Calculated properties

compound & case & method & remark & result \\
\hline
clean W(110) surface & surface W atom (bonded to H and 10 W; level with the adsorbate-free surface's top heavy atom; one of 2 alike) beside the adsorbed product of the step SiH3(NiPr2) → SiH3* + NiPr2*, adsorption density 0.88 nm⁻² & RPBE ΔSCF on r2SCAN+rVV10 geometries & its lab check passed, but had no case like this; the product may have lower forms & E_B(W 4f7/2) (E_F = 0, calibrated to one experimental line) 31.06 eV; W 4f7/2 binding energy shift relative to the substrate peak -0.33 eV \\
orthorhombic Hf0.5Zr0.5O2 between W(001) electrodes & W atom (bonded to 1 H at 1.85 Å and 10 W at 2.74 to 3.23 Å; bonded to the added H; 3.1 Å into the electrode from the electrode's outer plane that the polarization points away from) at interstitial H (3.0 Å into the electrode from the electrode's outer plane that the polarization points towards) in a stack & r2SCAN ΔSCF & atoms' shifts narrowly missed their lab check; one small model of the interface & W 4f7/2 core-electron binding energy (CEBE) from the Fermi level, with one-line calibration to experiment 31.13 eV; W 4f XPS chemical shift from the mean line of the electrode interior in the defect-free stack 0.16 eV \\